First-principles data

| Compound | Space group | Method | Remark | Enthalpy of formation [eV per atom] | lab value |
|---|---|---|---|---|---|
| InLiS | P4/mmm, #123 | AM05 | - | -0.6 | - |
| HfNbO4 | P2_1/c, #14 | r²SCAN | doubtful: it includes the strain energy of another functional's geometry | -3.3 | - |
| pyrite-type iron ditelluride | - | MACE-MPA-0 (machine-learned potential) | doubtful: it includes the strain energy of another functional's geometry | -0.2 | FeTe2 (Pnnm): formation enthalpy -17.2 kcal/mol (298 K) |
| Ba2SrSn3O9 | P4/mmm, #123 | SevenNet-l3i5 (machine-learned potential) | - | -2.2 | - |
| Sc3Y2GaN6 | R3, #146 | GGA-PBE | - | -1.4 | - |
| ZrNb3Si4 | Pmm2 | PET-OMAD-S (machine-learned potential) | - | -0.5 | - |
| CsNaBeF4 | P6_3, #173 | r²SCAN | - | -3.3 | - |
| NaLiS2 | P-6m2 | GGA-PBEsol | - | -0.9 | - |
| MgGdNi4 | F-43m | PET-OMat-S (machine-learned potential) | - | -0.4 | - |
| Ga2Al3As3Sb2 | R3m, #160 | GGA-PBEsol | - | -0.3 | - |
| Ga2Al3P2As3 | Cm | rSCAN | doubtful: it includes the strain energy of another functional's geometry | -0.6 | - |
| Cs2Au4CdS4 | Ibam | vdW-DF-cx | - | -0.7 | - |
| BaPbTi2O6 | Amm2, #38 | GGA-PBE | doubtful: it includes the strain energy of another functional's geometry | -2.7 | - |
| B2NP | Imm2, #44 | rVV10 | - | -0.1 | - |
| TiSi3O8 | C2/m, #12 | GGA-PBE | - | -2.6 | - |
| CuIn3 | I4/mmm | GGA-PBEsol | - | 0.2 | - |
| Pd2AgSn2 | P3m1, #156 | SevenNet-l3i5 (machine-learned potential) | - | -0.4 | - |
| SiO2 | Fd-3m | PBEsol+D3(BJ) | - | -2.7 | formation enthalpy -906 kJ/mol, or -3.13 eV/atom (β cristobalite, 298 K) |
| YInAl2N4 | Pmmm, #47 | AM05 | doubtful: it includes the strain energy of another functional's geometry | -0.8 | - |
| NbCo6Ge3Si3 | P6mm, #183 | PET-OMat-S (machine-learned potential) | - | -0.4 | - |
| CoCu | C2/m, #12 | GGA-PBEsol | - | 0.1 | - |
| GdHgTl | P6_3/mmc, #194 | r²SCAN | doubtful: it includes the strain energy of another functional's geometry | -0.4 | - |
| Ti6Fe7Ga8Al8 | Fm-3m, #225 | GGA-PBE | - | -0.3 | - |
| TaAl3 | I4/mmm | MACE-MPA-0 (machine-learned potential) | - | -0.2 | - |